Simulation summary

Calculations on FeCuAl (space group P4/nmm, tetragonal) with r²SCAN yield a magnetic moment of 0.77 μB/atom.

With r2SCAN+rVV10, we obtain for Sc$_4$Ga$_4$O$_{11}$ (space group P1, triclinic) a bulk modulus B of 145 GPa.

Calculations on Th$_4$C$_3$ (space group R-3m, rhombohedral) with r2SCAN+D4 (remark: the magnetic order is undecided) yield a maximum local moment m$_{max}$ of 0.09 Bohr magnetons, a saturation magnetization of 0.04 T and a magnitude of the spin polarisation of the Fermi-level density of states of 28 %.

Calculations on MgZn$_2$Se$_3$ (space group Cc, monoclinic) with r2SCANh yield a total (electronic + ionic) dielectric constant of 8.2.

Calculations on Ti$_5$ON$_4$ (space group Immm, orthorhombic) with r²SCAN yield a mass density of 5.42 g/cc, an energy above the lowest-energy combination of other phases of 35 meV/atom, a cohesive energy of 6.62 eV atom⁻¹ and an electronic density of states at the Fermi level N(E$_F$) of 0.50 per eV per atom.

With r²SCAN, we obtain for Y$_2$Co$_3$Al$_9$ (space group Cmcm, orthorhombic) a line resistivity at 8 nm linewidth and 300 K (square cross-section, r2SCAN with any spin-orbit coupling correction) of 45.2 μΩ·cm, a Drude momentum relaxation time of electrons at room temperature in r2SCAN, with any spin-orbit coupling correction included of 16.5 fs, an electrical resistivity due to phonon scattering at 77 K in the Ziman approximation, using r2SCAN with any correction for spin-orbit interaction of 3.72 μΩ·cm, an unscreened plasma frequency (r2SCAN, spin-orbit corrected where applicable) of 2.89 eV, a relative increase in electron-phonon resistivity with temperature at room temperature in r²SCAN (spin-orbit correction included, if any) of 0.395 % per K and a resistivity anisotropy ρ$_{max}$/ρ$_{min}$ (r2SCAN, with any spin-orbit correction) of 2.79.

With r2SCAN+rVV10, we obtain for Ti$_4$MnBi$_2$ (space group I4/mcm, tetragonal) a heat of formation of -0.31 eV atom⁻¹.

Calculations on Mg2Ga2S5 (space group P-3m1) with r2SCAN+rVV10 yield a bulk modulus B of 47 GPa.

Calculations on Na$_2$ZnBr$_4$ (space group Pnma, orthorhombic) with HSE06 yield a calculated VBM–CBM gap of 5.06 eV.

When C (diamond, Fd-3m) is measured, the band gap is 5.6 eV (0 K). Calculations on rhombohedral C60 polymer (carbon) (space group R-3m, rhombohedral) with GW (G0W0@r2SCAN) yield a calculated VBM–CBM gap of 1.72 eV.

Calculations on Mg$_2$Pd$_3$Au (space group Pmmm, orthorhombic) (ISPIN = 1) with r²SCAN yield a mass density of 9.78 g/cc and an electronic density of states at the Fermi level N(E$_F$) of 0.227 per eV per atom.

With derived from AMSET without the carriers' screening of phonons (r2SCAN's bands fitted to HSE06's, with spin-orbit coupling), and from the phonons' Boltzmann equation (r2SCAN), we obtain for Zn$_2$Si$_2$BiAs$_3$ (space group C2, monoclinic) a peak n-type ZT at room temperature with the calculated lattice thermal conductivity of 0.0296.